First-principles data

WPd3 intermetallic (space group I4/mmm) (with the lattice vectors of NbPd3) was studied in OFR2, where its density of states within about 0.2 eV of the Fermi level equals 0.682 states/eV per atom and its mean Fermi velocity equals 3.825 10⁵ m/s.